Simulation summary

Compound  Space group  Case  experiment  Method  Remark  Result
Ba2LuO3Br  P4/nmm, tetragonal  -  -  r2SCAN+D3(BJ)  -  heat of formation -3.28 eV/atom
Sn2Si3Ge3  Pm, monoclinic  -  -  GFN1-xTB (tight binding)  -  G_Hill 28.54 GPa; VRH Young's modulus 75.87 GPa; highest Gamma-point phonon wavenumber of the calculated cell 368.1 cm-1; mixing energy relative to SnGe3 and SnSi3 in the Pmn21 structure -67.43 meV/atom; Poisson's ratio (Voigt–Reuss–Hill average) 0.329; Vickers hardness H_V from an empirical formula 4.309 GPa
Cd2Zr3O8  C2/m, monoclinic  ε_[001] = -0.8%, uniaxial  -  r²SCAN  without LO-TO splitting  highest optical phonon frequency at Γ 659 cm-1
Fr2AsOCl4F  I4mm, tetragonal  -  -  HSEsol  without LO-TO splitting  highest optical phonon frequency at Γ 869 cm-1
CsVOBr2Cl2  C2, monoclinic  -  -  PET-OMAD-S (machine-learned potential)  -  Debye temperature Θ_D from the average sound velocity 105.5 K
Zn4Sn3GeN8  P1, triclinic  under 5 GPa  -  GGA-PBEsol  without LO-TO splitting  highest optical phonon frequency at Γ 712 cm-1
Hg4MgS5  R3m, rhombohedral  -  -  r²SCAN  doubtful  average κ_L at 300 K 1.248 W/m-K; c-axis lattice thermal conductivity at 300 K 0.531 W/m-K; average κ_L at 300 K (isotopically pure) 1.265 W/m-K
La2Au  Fm-3m, cubic  -  -  r2SCAN+SOC  doubtful  mean Fermi speed 2.797 10⁵ m/s
KSnGaF6  P312, trigonal  -  -  HSE  -  theoretical band gap 4.91 eV
LiKSO4  I-4  on the lattice of LiAgSO4  -  GGA-PBEsol  without LO-TO splitting  highest optical phonon frequency at Γ 1145 cm-1
AlZr  P4/nmm  on the lattice of MgZr  unstrained AlZr (Cmcm): band gap = 0 eV (metallic, no gap)  r²SCAN  -  theoretical band gap 0.00 eV
TiPtTe4  P-3m1, trigonal  -  -  HSE  -  theoretical band gap 0.00 eV